First-principles data

## ordered Hf₀.₅Zr₀.₅O₂ in P2₁, no. 4, Hf-site Au, an ordered alloy, with the pure elements as reservoirs
HSE06 results
remark: a hybrid suits this metal reservoir poorly; not checked against measurements
E_f(q = -3, EF = E_VBM): 20.91 eV